Calculated properties

intermediate in the gas-phase ligand metathesis Co(CH₂CHCH₂)(CO)₃ + BCl₃ → CoCl(CO)₃ + BCl₂CH₂CHCH₂, singlet, with both the old and the new bonds by ωB97X-D3(BJ) -> B-C distance (bond that the reaction forms) 1.60 Å, B-C Mayer bond order (bond that the reaction forms) 1.08
reaction of B(CH₃)₃ with HBr to form BBr(CH₃)₂ and CH₄ in the gas phase by ωB97X-D3(BJ) -> B-C distance (reacting bond in the first reactant) 1.58 Å, B-C Mayer bond order (reacting bond in the first reactant) 1.19, Hirshfeld charge on the B in the first reactant 0.20 e, H-Br distance (reacting bond in the second reactant) 1.42 Å, H-Br Mayer bond order (reacting bond in the second reactant) 0.99